compound; case; method; remark; C_Q(¹⁷O) [MHz]; electric field gradient asymmetry parameter
reduced-density amorphous InGaZnO4 (ρ = 5.24 g cm⁻³); "O atom (bonded to 2 Ga and 1 Zn; 3.11 Å from the defect) at interstitial H (charge -1; as a hydroxyl; nearest metals Zn at 2.4 Å, Ga at 2.6 Å, In at 2.6 Å, In at 2.7 Å and Ga at 2.9 Å)"; r²SCAN; "such values missed their lab check; a learned potential made the glass; metals trap two of the electrons, and in HSE06 such forms are almost never as stable as charge +1"; 4.54; 0.29